Computed values

PBE+D3(BJ) gives tetragonal AgCl₂Cs (P4/mmm) (remark: doubtful: it includes the strain energy of another functional's geometry) an energy of mixing from CsCl and AgCl in the Fm-3m structure of 264.7 meV/atom.

MACE-MPA-0 (machine-learned potential) gives cubic AgCl₄Cs₃ (Pm3̄m) (remark: doubtful: the cell and its end members may not have kept one structure) an energy of mixing from CsCl and AgCl in the Fm-3m structure of 133.1 meV/atom.